Pb2Ga19N9P12 (P1) (near configuration) was studied in r2SCAN, where its closest separation of the Pb atom pair equals 3.278 Å.

Within r2SCAN, PbAl7Ir4Ta4 (C2/m) (pair in the far arrangement) is found to have a closest separation of the Pb atom pair of 4.577 Å.

Within r2SCAN, PbMo7Nb4Ti4 (Cmmm) (middle pair) is found to have a closest separation of the Pb atom pair of 4.523 Å.